Computed values

brownmillerite Ca2Cr2O5 was studied in hybrid DFT (HSE06), where its clamped-ion dielectric permittivity ε(∞) equals 4.23, its index of refraction (n) equals 2.06, its birefringence magnitude equals 0.220, its reflectance in the transparent region below the gap equals 0.120 and its electronic part of the polarisability (αel) equals 13.6 Å³ per formula unit.
Cu2ZnSiSe2S2 (Fmm2) (at 300 K) was studied in DFT (r2SCAN), where its lattice thermal conductivity along the a axis equals 5.7 W/mK, its LTC along the b-axis equals 6.7 W/mK and its lattice thermal conductivity κl in the c direction equals 5.7 W/mK.
LiAl(PO4)(OH) (P-1) was studied in DFT (r2SCAN), where its highest infrared-active longitudinal optical mode frequency equals 3574 1/cm.
Electron carriers in Ba4Bi2O (No. 107) was studied in r2SCAN + SOC (remark: The undoped crystal's own electrons and holes change the coefficient by 10 μV/K or more up to 10¹⁸ per cm³ at 600 K and up to 10¹⁹ at 900 K, and the second set's often at heavier doping and lower temperature too. Those values hang on the gap, and on giving electrons and holes the same relaxation time. r2SCAN usually makes a gap too narrow. HSE06 gives these bands a gap of 0.49 eV), where its Seebeck coefficient S at T = 600 K and doping concentration 1e+18 cm⁻³ equals -309 μV K⁻¹, its Seebeck coefficient S at T = 600 K and doping concentration 1e+19 cm⁻³ equals -230 μV K⁻¹, its Seebeck coefficient S at T = 600 K and doping concentration 1e+20 cm⁻³ equals -103 μV K⁻¹ and its Seebeck coefficient S at T = 600 K and doping concentration 1e+21 cm⁻³ equals -68 μV K⁻¹.
monoclinic Sr2ScSbO6 was studied in DFT (r2SCAN), where its average static dielectric constant equals 18.8, its average polar phonon energy equals 66 meV and its mean phonon frequency equals 41 meV. In experiments on Sr2ScSbO6 (tetragonal), the static permittivity is 12.5 (at 1 MHz).
LaCuMgSe3 (P21/m) was studied in hybrid DFT (HSE06), where its clamped-ion dielectric permittivity ε(∞) equals 7.08, its index of refraction (n) equals 2.66, its birefringence magnitude equals 0.202, its reflectance in the transparent region below the gap equals 0.206 and its electronic part of the polarisability (αel) equals 22.1 Å³ per formula unit.
Within hybrid DFT (HSE06), holes in ErNbO4 (C2/c) is found to have a Seebeck coefficient S at T = 600 K and doping concentration 1e+18 cm⁻³ of 735 μV K⁻¹, a Seebeck coefficient S at T = 600 K and doping concentration 1e+19 cm⁻³ of 537 μV K⁻¹, a Seebeck coefficient S at T = 600 K and doping concentration 1e+20 cm⁻³ of 342 μV K⁻¹ and a Seebeck coefficient S at T = 600 K and doping concentration 1e+21 cm⁻³ of 171 μV K⁻¹.
Within r2SCAN and HSE06, BaPdCr2O8 (No. 147) is found to have a static εr of 9.5.
Within HSE06 + SOC, BaAs2 (No. 7) is found to have an intrinsic electron or hole concentration at 600 K of 5.5e+16 cm^-3 and an intrinsic electron or hole concentration at 900 K of 1.5e+18 cm^-3.
Ca2ZnZrS5 (Cmc21) was studied in DFT (r2SCAN) (remark: signs depend on the cell's orientation), where its d15 equals 4.1 pC/N, its d24 equals 2.2 pC/N, its d31 equals 0.4 pC/N, its d32 equals 2.4 pC/N and its d33 equals 8.4 pC/N.
InSbSe (No. 8) (for T = 300 K) was studied in r2SCAN+rVV10, where its median speed of heat-carrying phonons along the lowest-κ direction equals 0.82 km/s and its median relaxation time τ of the heat carriers in the most thermally resistive direction equals 44 ps.
KHoBeF6 (No. 11) was studied in hybrid DFT (HSE06), where its clamped-ion dielectric permittivity ε(∞) equals 2.08, its index of refraction (n) equals 1.44, its birefringence magnitude equals 0.017, its reflectance in the transparent region below the gap equals 0.033 and its electronic part of the polarisability (αel) equals 7.32 Å³ per formula unit.
Within r2SCAN+rVV10, Na4SnSe4 (No. 114) (for T = 300 K) is found to have a frequency at 50% cumulative lattice thermal conductivity of 28 1/cm and a frequency at 90% cumulative lattice thermal conductivity of 89 1/cm.
Ag2SnTeS2 (No. 36) was studied in r2SCAN + SOC (remark: The undoped crystal's own electrons and holes change the coefficient by 10 μV/K or more up to 10¹⁸ per cm³ at 600 K and up to 10¹⁹ at 900 K, and the second set's often at heavier doping and lower temperature too. Those values, of which some even have their sign reversed, hang on the gap, and on giving electrons and holes the same relaxation time. r2SCAN usually makes a gap too narrow. HSE06 gives these bands a gap of 1.06 eV), where its relaxation-time-normalized electrical conductivity of the undoped crystal parallel to the c axis at 300 K equals 7.2e-05 ×10¹⁸ per Ω m s, its relaxation-time-normalized electrical conductivity of the undoped crystal parallel to the c axis at 600 K equals 0.034 ×10¹⁸ per Ω m s and its relaxation-time-normalized electrical conductivity of the undoped crystal parallel to the c axis at 900 K equals 0.33 ×10¹⁸ per Ω m s.
BiScIn2O6 (No. 146) (for T = 300 K) was studied in DFT (r2SCAN), where its phonon thermal conductivity (κph) equals 4.3 W/mK, its isotopically pure lattice thermal conductivity equals 4.3 W/mK, its lattice thermal conductivity including grain-boundary scattering (100 nm grains) equals 2.6 W/mK, its phononic thermal diffusivity equals 1.7 mm²/s, its CV per unit volume equals 2.56 MJ/(m³ K) and its mode-heat-capacity-weighted average anharmonic linewidth as a percentage of frequency equals 3.1.
Bi3B5O12 (Pnma) was studied in r2SCAN+rVV10 (remark: without LO-TO splitting), where its highest-frequency Γ mode without LO–TO splitting equals 1446 1/cm.